Computed values

Calculations on Cd substituting for In in InVSe2 (P-6m2) (1 in 9) with r²SCAN yield an energy of substitution of 0.17 eV.

Calculations on Pd substituting for Pt in CoPt2 (I4/mmm) (1 in 18) with r²SCAN yield an energy of substitution of 0.12 eV.

Calculations on a Bi atom occupying a Te lattice site ($\mathrm{Bi_{Te}}$) (5-fold site) in β-TeI (No. 12) (1 in 12) with DFT-LDA (remark: doubtful: it includes the strain energy of another functional's geometry) yield an energy of substitution of -0.01 eV.

Calculations on a Si atom occupying a Ga lattice site ($\mathrm{Si_{Ga}}$) in BaZnGa (No. 187) (1 in 8) with PET-OMat-S (machine-learned potential) yield an energy of substitution of -0.12 eV.

With r2SCAN+D3(BJ), we obtain for Se substituting for Te in Na2SiTeO6 (R3) (1 in 4) an energy of substitution of 2.18 eV.

Calculations on W substituting for In in Pd3In (Pm-3m) (1 in 8) with r²SCAN yield an energy of substitution of 0.81 eV.

Calculations on a W atom occupying a Sn lattice site ($\mathrm{W_{Sn}}$) in pyrite-type SnO$_{2}$ (1 in 8) with optB88-vdW yield an energy of substitution of -1.25 eV.

Calculations on a Sn atom occupying a Hg lattice site ($\mathrm{Sn_{Hg}}$) in zincblende HgSe (1 in 16) with r²SCAN yield an energy of substitution of 0.37 eV.

Calculations on a Ga atom occupying an In lattice site ($\mathrm{Ga_{In}}$) (site 3 of 5) in In$_{5}$Al$_{2}$P$_{7}$ (No. 1) (1 in 10) with GGA-PBEsol yield an energy of substitution of -0.35 eV.

With WC, we obtain for a Sb atom occupying a Cu lattice site ($\mathrm{Sb_{Cu}}$) in T′-phase La$_{2}$CuO$_{4}$ (1 in 5) (remark: doubtful: it includes the strain energy of another functional's geometry) an energy of substitution of -0.51 eV.

Calculations on an Au atom occupying a Ru lattice site ($\mathrm{Au_{Ru}}$) in Sc$_{2}$RuAgC (No. 123) (1 in 6) with DFT-LDA (remark: doubtful: it includes the strain energy of another functional's geometry) yield an energy of substitution of 0.52 eV.

With HSE, we obtain for a Cl atom occupying a Te lattice site ($\mathrm{Cl_{Te}}$) in ordered Mg$_{0.5}$Hg$_{0.5}$Te (No. 122) (1 in 20) (remark: doubtful) an energy of substitution of -0.20 eV.